Simulation summary

According to r2SCAN meta-GGA, Zr2BS MAX phase has a mean Bader charge on zirconium atoms of 1.74 e, a mean Bader charge on boron atoms of -2.10 e and a mean Bader charge on sulfur atoms of -1.39 e.
At the r2SCAN meta-GGA level, tetragonal AgRhSrAs in P4/nmm, tetragonal shows a plasma frequency of 4.11 eV, an RMS Fermi velocity of 6.79 ×10⁵ m/s, a product of resistivity and mean free path of 22.1 ×10⁻¹⁶ Ω m², a minimum plasma energy ħω_p of 2.43 eV, a maximum plasma frequency of 4.73 eV and an electrical resistivity times electron mean free path (ρ·λ) for transport along the best axis of 17.3 ×10⁻¹⁶ Ω m².
At the r2SCAN meta-GGA level, orthorhombic VRh2Ge in Cmcm, orthorhombic shows a ρλ along the worst axis of 37.8 ×10⁻¹⁶ Ω m².
At the r2SCAN meta-GGA level, tetragonal Zn4MgSr2Ge3 in P-4m2, tetragonal shows a cell volume per atom of 20.6 Å³/atom.
According to HSE06 hybrid DFT, monoclinic BeTlNaCl4 in P21/m, monoclinic has a calculated electronic band gap of 5.41 eV.
According to r2SCAN meta-GGA, tetragonal Ga12IrCa2 in P4/mmm, tetragonal has a ρλ along the worst axis of 48.0 ×10⁻¹⁶ Ω m².
According to r2SCAN+rVV10, triclinic C13H12F3IN2 in P-1, triclinic has a cell volume per atom of 10.5 Å³/atom.
According to r2SCAN+rVV10, orthorhombic MnSrBaS3 in Pnma, orthorhombic has a C44 of 25.8 GPa, a C55 of 32.5 GPa and a C66 of 29.5 GPa.
At the r2SCAN meta-GGA level, cubic ZnYF6 in Fm-3m, cubic shows a real permittivity ε′ at 633 nm of 0.70 and an optical dielectric constant (imaginary part, 633 nm) of 0.11.
At the r2SCAN meta-GGA level, Zn3In4 in P6/mmm shows a colour parameter L* of 95, an a* of 0.00, a b* (CIELAB color) of 0.00 and a chroma C* of 0.00.
At the r2SCAN meta-GGA level, orthorhombic CrMo5Ta6 in Immm, orthorhombic shows an electronic DOS at the Fermi energy of 0.55 per eV per atom.
According to r2SCAN meta-GGA, monoclinic Zn3Nb2Ta4C3 in C2/c, monoclinic has an electronic DOS at the Fermi energy of 0.25 per eV per atom.